Computed values

Calculations on the aqueous cleavage of the B-O bond of B(OH)F-OSi(OH)3 (a cluster model of borosilicate glass) by F⁻ with NH4⁺ (3 further explicit waters, etchant at 1 mol/L, its parts already together, associative path) with PBE0-D3(BJ)/SMD//B3LYP-D4 (remark: this method missed its lab check; in ωB97M-V/SMD it lies below a neighboring minimum, so is no barrier from that side) yield a first transition-state free energy referenced to the reactants at infinite separation (boron–fluorine bond formation, 25 °C) of 12.3 kJ/mol and a free energy of the hydrogen-transfer transition state TS2 with respect to the isolated reactants at 25 °C of 23.9 kJ/mol.

With B3LYP-D4/C-PCM, we obtain for the transition state in the aqueous oxidation of the Ge-H bond of GeH(SiH3)2-H (a cluster model of SiGe) by ClO⁻ (3 further explicit waters, etchant at 1 mol/L, one-step oxidation; at this point: Ge-O forms, H-O forms, Ge-H breaks and O-Cl breaks) a length of the Ge–H bond to the leaving group of 1.658 Å, a magnitude of the imaginary wavenumber of 635 cm-1, an interatomic distance r(Ge-O) for the developing bond of 2.928 Å and a ∠(incoming group···central atom–leaving group) of 7 deg.

With PBE0-D3(BJ) on r2SCAN+rVV10 geometries, we obtain for one Kr atom in amorphous GeS2 network (at one cell's bottleneck, centred 2.36 Å from the nearest atom of the undisturbed glass, closest contact Kr to S 3.19 Å) (remark: not checked against measurements; a learned potential made the glass; what the saddle joins is unconfirmed; the barrier is only a lower bound for its path) a gas permeation barrier, taken as the maximum insertion energy along the easiest path through the glass with respect to the free gas of 0.81 eV and an E_a for diffusion (highest transition state on the easiest route through the glass vs. the most stable site) of 1.04 eV.

Calculations on gaseous [Al(NMe2)3]2 (name: tris(dimethylamido)aluminium dimer) with G0W0@ωB97X-D3(BJ)//ωB97X-D3(BJ) (remark: not checked against measurements) yield a binding energy of occupied level 26 counted down from the HOMO, degenerate levels counted once of 21.0 eV, a binding energy of occupied level 27 counted down from the HOMO, degenerate levels counted once of 22.3 eV, a binding energy of occupied level 28 counted down from the HOMO, degenerate levels counted once of 23.0 eV, a binding energy of occupied level 29 counted down from the HOMO, degenerate levels counted once of 26.7 eV and a binding energy of occupied level 30 counted down from the HOMO, degenerate levels counted once of 27.9 eV.

Calculations on a tantalum-for-aluminum substitution in InAl3As4 (P-43m, no. 215) (an ordered alloy) with hybrid DFT (HSE06) (remark: spin-orbit coupling matters here, and is left out; less sure for a partly filled d or f shell; a charge may not be stable) yield a (-1/0) defect level above the top of the valence band of 2.15 eV and a (-1/0) defect level below the bottom of the conduction band of 0.00 eV.

Calculations on the etch step *OH + *OH → *O + H2O(g) (H2O forming from OH and a neighbouring OH; once the site has reacted with 2 HCl) on amorphous Al2O3 with no adsorbates or capping groups (at a site with one O that starts bonded to H at 0.97, Al at 1.85, Al at 1.88 and Al at 2.40 Å, whose 0.97 Å bond breaks, 1.11 nm² cell) with r2SCAN+rVV10 (remark: one patch of a glass that a learned potential made; the initial surface may have a lower form) yield a ZPE correction to the activation barrier of 0.00 eV and a zero-point contribution to the reaction energy, to separated products of -0.10 eV.

With ωB97X-D3(BJ), we obtain for the protonolysis reaction Ir(OH)3F3(g) + H2O(g) → Ir(OH)4F2(g) + HF(g) an internuclear separation of the reacting Ir–F bond in the first reactant of 1.89 Å, a Mayer bond order of the reacting Ir-F bond in the first reactant of 0.78, a Hirshfeld partial charge on the Ir atom of the first reactant of 0.76 e, a separation between the H and O atoms of the second reactant's reacting bond of 0.96 Å and a H–O Mayer bond order in the second reactant (reacting bond) of 1.00.

With rev-vdW-DF2, we obtain for the band of the Si-O stretch of OH bonded to Si (2 modes per cell) at the reacting site after the step O-HfI3* + NH3 → O-HfI2(NH2)* + HI (earlier: HfI4 binds at O-H and loses I as HI) on α-cristobalite SiO2(101) with 4.9 single silanols per nm² (1.6 nm² cell) (remark: not checked against measurements; the product may have lower forms) an out-of-plane IR intensity per cell of 40 km/mol.

With rev-vdW-DF2//r2SCAN+rVV10, we obtain for the reaction Al* + 3 F* + 3 C2H6(g) → Al vacancy + Al(C2H5)3(g) + 3 HF(g) at a top Al atom (originally bonded to 6 F) on alpha-AlF3 (01-12), 6-fold coordinated site (1.92 nm² cell) (remark: r2SCAN+rVV10 missed its lab check on which materials etch) a total reaction energy per atom removed of 10.80 eV.

Calculations on an N atom (bonded to 3 C, and to Zr of the surface) of intact adsorbed NMe3 on clean (-111) face of ZrO2 in the monoclinic phase (coverage 0.75 per nm²) with PBEsol ΔSCF on r2SCAN+rVV10 geometries (remark: not checked against measurements) yield a core-level N 1s binding-energy shift (relative to N bonded to 3 C in gaseous NMe3) of 0.55 eV.

Calculations on an O atom (bonded to 1 In and 2 Ga at 1.82 to 2.26 Å) (the higher in coupling of 2 such) in a-In–Ga–Zn–O with cation ratio In:Ga:Zn = 2:3:1 (defect-free, quenched sample 3) with DFT (r2SCAN) (remark: such values missed their lab check; a learned potential made the glass) yield a nuclear quadrupole coupling constant C_Q of ¹⁷O of 4.95 MHz and an asymmetry parameter of the nuclear quadrupole interaction of 0.57.

With DFT (r2SCAN), we obtain for a Ga atom (with a share of the trapped electrons; neighbours O at 1.88, 1.90 and 1.93 Å; nearest metal In at 2.70 Å; 1.42 Å from the defect) at an O vacancy (charge 0; the missing O was bonded to 1 In and 3 Ga; nearest metals Ga at 1.4 Å, In at 2.0 Å, Ga at 2.3 Å, Ga at 2.6 Å and Ga at 3.5 Å) in amorphous In-Ga-Zn oxide (In:Ga:Zn = 1:2:1) (remark: a learned potential made the glass) an additional s electron count in the atom's sphere compared with its defect-free value of 0.11.

With DD-RSH-CAM, we obtain for an iridium-for-tungsten substitution in WO3 (P21/c, no. 14) (remark: spin-orbit coupling matters here, and is left out; less sure for a partly filled d or f shell) a (-3/-1) defect level above the top of the valence band of 2.75 eV and a (-3/-1) defect level below the bottom of the conduction band of 1.11 eV.

Calculations on Ir-for-Ta substitution in amorphous Ta2N (mean over sites) with RPBE on r2SCAN geometries (remark: not checked against measurements; a learned potential made the glass; other atoms move most in some hops; some hops don't start from their lowest state; only 1 site gave a value; sites were chosen for an easy hop of the host's atom) yield a vacancy-mechanism activation energy referenced to Ta self-diffusion, ΔE_m − E_b with E_b positive for attraction of -1.84 eV.

Calculations on diffusion of the interstitial O along the coincidence interface of tetragonal MoSi2(110) with N-terminated TiN(111) (matched at 4:9 surface cells, rotated by 0.1°, TiN strained by 0.9% and 0.6%) with DFT (PBEsol) (remark: the same calculation in r2SCAN missed its lab check; an idealized interface) yield a migration barrier along [-111] of 1.45 eV, a migration energy in the plane, orthogonal to [-111] of 1.45 eV, a minimum migration barrier over directions, relative to the bulk value of 0.58 eV and a migration barrier in the easiest direction minus the bulk's, plus the segregation energy of -2.79 eV.

Calculations on V_O–H complex near the a-SiO2/a-InGaZnO4 interface (5.6 Å into the amorphous SiO2 from interface 2) with hybrid DFT (HSE06) (remark: one site in one model; the passivant doesn't stay bonded at the defect; not checked against measurements) yield a binding energy of H relative to interstitial H at 4.1 Å into the amorphous SiO2, positive for bound, E_F at the a-InGaZnO4 VBM of -0.89 eV and an E_B, positive when bound, relative to interstitial H 4.1 Å deep in amorphous SiO2, E_F at the centre of the amorphous InGaZnO4 gap of -0.89 eV.